First-principles data

1. Pb3O5S (Cmc21): r2SCAN+rVV10 electron mass (along b) 0.63 m_e, electron mass (along a) 1.2 m_e, electron mass (along c) 1.6 m_e
2. GdOF (P4/nmm): r²SCAN electron density of states mass 5.3 m_e, effective density of conduction states at 300 K 3.1e+20 per cm³, distance to the next conduction band of its spin 0.13 eV, hole mass 2.4 m_e, hole density of states mass 12 m_e, effective density of valence states at 300 K 9.9e+20 per cm³
3. MoFeO4Cl (P4/nmm): r2SCAN+U electrons per atom (filled shells, Cl 3p) 5.6, band centre from the valence band top (filled shells, Cl 3p) -0.93 eV
4. K4Ru2OF10 (I4/mmm): HSE calculated band gap 1.95 eV
5. Sn3Se (Pmm2): HSE calculated band gap with spin-orbit coupling 0.00 eV
6. In4Pt2Mg (R-3m): r²SCAN bulk modulus 71 GPa
7. MnBiRbSe3 (P21/m): r2SCAN+rVV10 hole mass (along b) 1.5 m_e, hole mass (at 9° from the normal to the ab plane) 3.2 m_e, hole mass (at 9° from a) 6.6 m_e
8. InSrBaSbO6 (F-43m): r²SCAN volume 13.9 Å³ per atom
9. Na2NpSnO6 (P21/c): r2SCAN+U energy of formation -2.40 eV per atom
10. BaRuInGa2 (P4/mmm): r²SCAN electrons per atom (filled shells, In 5p) 2.1, band centre from the Fermi level (filled shells, In 5p) -2.73 eV, electrons per atom (filled shells, Ga 4s) 1.3, band centre from the Fermi level (filled shells, Ga 4s) -6.37 eV, electrons per atom (filled shells, Ga 4p) 2.1, band centre from the Fermi level (filled shells, Ga 4p) -2.80 eV
11. GaNi2Ba2 (R-3m): r2SCAN+rVV10 interband ε2 (0.5 eV) 31, interband ε2 (0.75 eV) 19, interband ε2 (1 eV) 14, interband ε2 (1.25 eV) 14, interband ε2 (1.5 eV) 15, interband ε2 (2 eV) 12
12. LaHfAu2Ga2 (P-6m2): r²SCAN site moments (La) 0.18 μB, site moments (Hf) 0.13 μB
13. MnCr (Pm-3m): r²SCAN permittivity at 633 nm (ε1) 5.1, permittivity at 633 nm (ε2) 11
14. AlCu5Ni6 (Immm): r²SCAN plasma frequency 4.80 eV, rms Fermi velocity 4.04 ×10⁵ m/s, resistivity times mean free path 9.41 ×10⁻¹⁶ Ω m², lowest plasma frequency 4.47 eV, highest plasma frequency 5.00 eV, resistivity times mean free path along best axis 8.56 ×10⁻¹⁶ Ω m²
15. OsDyB4 (Pbam): r²SCAN (remark: 4f levels left out) calculated band gap with spin-orbit coupling 0.00 eV
16. ZnAu2Y2 (P4/mbm): r²SCAN interband ε2 (0.5 eV) 67, interband ε2 (0.75 eV) 39, interband ε2 (1 eV) 32, interband ε2 (1.25 eV) 26, interband ε2 (1.5 eV) 20, interband ε2 (2 eV) 9.7
17. ZnIrHf2 (P21/m): r²SCAN field gradient Vzz (Zn) 7.52 ×10²¹ V/m², field gradient's asymmetry (Zn) 0.15, quadrupole coupling size (Zn) 22.2 MHz, highest NQR line (Zn) 6.63 MHz
18. YCrWO6 (Pna21): r2SCAN+U bulk modulus 181 GPa
19. C16H14CuO6 (P21/c): r2SCAN+rVV10 shifted to the HSE06 gap onset of direct absorption at 1 per μm 3.55 eV, calculated onset above band gap 0.04 eV, onset of direct absorption at 10 per μm 4.84 eV, direct absorption at 589 nm 0.00 per μm, efficiency of an ideal solar cell 0.5 μm thick by direct absorption 0.6 %
20. HoSmTl2S4 (P2/m): r2SCAN+rVV10 electron mass (at 7° from the normal to the bc plane) 0.87 m_e, electron mass (along b) 1.1 m_e, electron mass (at 7° from c) 1.1 m_e
21. Mn2PbRbI8 (P-3): r2SCAN+U+rVV10 states at the Fermi level 0.47 per eV per atom
22. La2O5C (Cmcm): r²SCAN electrons per atom (filled shells, O 2p) 4.7, band centre from the valence band top (filled shells, O 2p) -2.21 eV
23. Zr4Mg2CN (P-3m1): r²SCAN (remark: metallic, and in good metals electrons carry most of the heat) bulk over shear modulus 1.87, longitudinal sound speed 5.91 km/s, transverse sound speed 3.30 km/s, mean sound speed 3.68 km/s, Debye temperature 413 K, minimum lattice thermal conductivity 0.99 W/(m K)
24. Ta6NiAl2 (P-62m): r²SCAN nearest neighbours (Ta–Ni) 2.48 Å, nearest neighbours (Ta–Al) 2.72 Å